1. La₂AgSn (Fm3̄m, No. 225): r²SCAN mean Bader effective charge QB of La 1.27 e, mean Bader effective charge QB of Ag -0.95 e, mean Bader effective charge QB of Sn -1.59 e
2. BaMgAuSn₂ (I4̄m2, No. 119): r²SCAN shortest Au–Sn distance 2.86 Å, shortest Mg–Sn distance 2.86 Å, shortest Ba–Sn distance 3.67 Å
3. ZnSnSi₂O₆ (C2/c, No. 15): r²SCAN C11 163 GPa, C12 68.2 GPa, C13 70.4 GPa, C22 72.6 GPa, C23 41.4 GPa, C33 239 GPa
4. YCu₄In (F4̄3m, No. 216): r²SCAN electron occupation of the 4d subshell per yttrium atom 2.4, normalized first moment of the occupied Y 4d projected density of states about EF -3.06 eV, electron occupation of the 3d subshell per copper atom 9.7, normalized first moment of the occupied Cu 3d projected density of states about EF -3.19 eV, electron occupation of the 5s subshell per indium atom 1.2, normalized first moment of the occupied In 5s projected density of states about EF -6.29 eV
5. Sc₆Ni₅Sn (Cmmm, No. 65): r²SCAN mean Bader atomic volume of scandium 11.2 Å3, mean Bader atomic volume of nickel 21.3 Å3, mean Bader atomic volume of tin 27.4 Å3
6. CrMnIr₂ (P4/mmm, No. 123): r²SCAN formation energy from the elements -0.37 eV atom⁻¹
7. LiUSnS₄ (Imma, No. 74): r2SCAN+rVV10 average volume per atom 24.8 A^3/atom
8. Hf₂TiRh₄As₄ (Pm, No. 6): r²SCAN titanium electric field gradient (Vzz) -2.50 ×10²¹ V/m², titanium electric field gradient (EFG) asymmetry parameter 0.40, absolute value of the nuclear quadrupole coupling constant of titanium 14.9 MHz, highest nuclear quadrupole resonance frequency of titanium 3.15 MHz
9. Rb₃Nb₂S₁₁ (P2₁/c, No. 14): r2SCAN+rVV10 mean Bader effective charge QB of Rb 0.85 e, mean Bader effective charge QB of Nb 1.94 e, mean Bader effective charge QB of S -0.58 e
10. Cu₂Te₂O₅Cl₂ (P4̄, No. 81): r2SCAN shifted to the HSE06 gap no(589 nm) 2.00, refractive index along the c axis at 589 nm 2.14
11. LiCePO (P4/nmm): r²SCAN electron occupation of the 5d subshell per cerium atom 1.7, occupied Ce 5d band centre relative to the VBM -4.02 eV, electron occupation of the 4f subshell per cerium atom 1.0, occupied Ce 4f band centre relative to the VBM -1.83 eV, electron occupation of the 3p subshell per phosphorus atom 4.1, occupied P 3p band centre relative to the VBM -1.60 eV
12. MgAg₃Au (Cmcm, No. 63): r²SCAN lightness (L*) 95, CIE a* -4, CIELAB b* 16, C* value in CIELAB color space 16
13. AgBSe₂ (P1̄, No. 2): r2SCAN+rVV10 mean Bader atomic volume of silver 21.4 Å3, mean Bader atomic volume of boron 7.5 Å3, mean Bader atomic volume of selenium 32.3 Å3
14. Ca₂RhIr₃Si₄ (P4̄m2, No. 115): r²SCAN volume-normalized absorption cross section of a small nanosphere in water (400–700 nm) 21 μm²/μm³, volume-normalized absorption cross section of a small nanosphere in water (700–1350 nm) 5.3 μm²/μm³
15. Ti₂AgAl (P4/mmm, No. 123): r²SCAN magnetic moment per atom 0.00 μB/atom
16. LaPdAu₄ (P6̄m2, No. 187): r²SCAN volume-normalized absorption cross section of a small nanosphere in water (400–700 nm) 23 μm²/μm³, volume-normalized absorption cross section of a small nanosphere in water (700–1350 nm) 5.7 μm²/μm³